Simulation summary

| Crystal | Symmetry | Case | Method | Remark | Electron affinity [eV] | experiment |
|---|---|---|---|---|---|---|
| monoclinic InGaAl2Sb4 | Cm | (010) face, 6.6 Å thin film | DFT-LDA | - | 4.81 | - |
| orthorhombic MgGeN2 | - | (100) face, 8.2 Å thin film | GGA-PBEsol | - | 3.54 | - |
| monoclinic Sn3Ge3SeS2Te3 | Cm | (010) face, 6.2 Å thin film | HSE06@PBE | - | 3.84 | - |
| trigonal In3P2As | P3m1 | (11-20) face, 6.4 Å thin film | r2SCAN meta-GGA | - | 4.46 | - |
| trigonal GaAl2N3 | P3m1 | (11-20) face, 6.2 Å thin film | PBE+D3 | - | 3.49 | - |
| monoclinic Rb2CaHfSe4 | C2/m | (010) face, 10.1 Å thin film | DFT-LDA | - | 3.78 | - |
| α-Li2O | - | (110) face, 14.7 Å thin film | PW91 | - | 1.46 | - |
| wurtzite SiC | - | (10-10) face, H-capped slab of thickness 13.3 Å | HSE06@PBE | - | 1.95 | - |
| rhombohedral B2NP | R3m | (11-20) face, 7.3 Å thin film | GGA-PBE | - | 4.83 | - |
| orthorhombic AlInGaPSb2 | C2221 | (110) face, 17.2 Å thin film | r²SCAN+rVV10 | - | 3.73 | - |
| Y2O3 | - | (0001) thin film, roughly 10 Å in thickness, outermost Y sites occupied by Ga | RPBE | - | 2.23 | - |
| hexagonal SiSn | P63mc | (10-10) face, H-capped slab of thickness 7.3 Å | r2SCAN meta-GGA | - | 3.53 | - |
| WMoS3O | - | free-standing 2D crystal | TPSS | doubtful | 4.34 | - |
| orthorhombic TeO2 | P212121 | (010) face, 7.4 Å thin film | HSE06@PBE | - | 2.23 | - |
| W2MoS4Se2 | - | neutral S vacancy (site 2 of 4) in a sheet, 27-atom cell | GGA-PBE | doubtful | 4.58 | - |
| rock-salt SrO | Fm-3m | (110) surface, 9.1 Å film | r2SCAN meta-GGA | - | 1.08 | SrO (Fm-3m): electron affinity 1 eV |
| TaNO | C2/m | (001) surface, 12.8 Å film | r2SCAN meta-GGA | - | 4.29 | - |
| BiSbTe3 | R3m | sheet, 3 layers | r²SCAN+D4 | doubtful | 4.39 | - |
| Ga2AlSbAs2 | P3m1 | (11-20) surface, 8.3 Å film | DFT-LDA | - | 4.17 | - |
| tetragonal Ga3AsSb2 | I-4m2 | (100) face, 8.4 Å thin film | PBE+D3(BJ) | - | 4.06 | - |
| monoclinic MgSn2O3 | P21/m | (010) face, 6.0 Å thin film | GGA-PBE | - | 3.06 | - |
| monoclinic Bi3SbSe3Te3 | Pm | free-standing 2D crystal, 1 monolayer | HSE06 hybrid DFT | - | 4.63 | - |
| monoclinic HfTiSe4 | Pc | (010) face, 12.9 Å thin film | WC | - | 5.20 | - |
| orthorhombic CsPbBr3 | Pnma | (010) surface, 9.1 Å film | DFT-LDA | - | 2.77 | - |